Calculated properties

Q: What does r2SCAN meta-GGA give for Na₂LiRhH₄ (Cmcm)?
A: The electric field gradient V_zz at Na is 0.97 ×10²¹ V/m², the electric field gradient asymmetry η at the sodium nucleus is 0.27, the absolute value of eQV_zz/h at the sodium nucleus is 2.45 MHz, the highest NQR transition frequency for Na is 1.24 MHz, the electric field gradient V_zz at Li is 0.175 ×10²¹ V/m² and the electric field gradient asymmetry η at the lithium nucleus is 0.82.

Task: estimate the r2SCAN+rVV10 result for K₆OCl₄ (R3̄c).
Answer: formation energy from the elements -2.0 eV per atom

Task: estimate the r2SCAN meta-GGA result for MgInAlS4 (I-4).
Answer: electron DOS mass m_de 0.33 m_0, effective density of states in the conduction band at 300 K 4.7e+18 cm⁻³, E_CB2 − E_CB1 0.95 eV, m_h* 2.6 m_0, m_dh* 6.7 m_0 and effective valence band density of states (300 K) 4.3e+20 cm⁻³

Q: What does r2SCAN meta-GGA give for ScIrSi₂ (Pnma)?
A: The C44 is 99.7 GPa, the C55 is 105 GPa and the C66 is 73.4 GPa.

Task: estimate the r2SCAN meta-GGA result for HfTi2NbN4 (P2/m).
Answer: imaginary part of the interband dielectric function at 3 eV 2.5 and imaginary part of the interband dielectric function at 5 eV 5.3

Q: What does r2SCAN+rVV10 give for HgN₂I₂ (C2/m)?
A: The hull distance is 38 meV/atom, the cohesive energy per atom is 2.83 eV per atom, the ρ_calc is 5.15 g/cm3 and the DFT+SOC formation energy is -0.176 eV per atom.

Q: What does r2SCAN meta-GGA give for Y₂Ag (Pnma)?
A: The formation energy from the elements is -0.2 eV per atom.

Q: What does r2SCAN meta-GGA give for Zr₆Pd₇Ga₁₆ (Fm3̄m)?
A: The nearest-neighbour bond length d(Pd–Ga) is 2.54 Å and the nearest-neighbour bond length d(Zr–Ga) is 2.82 Å.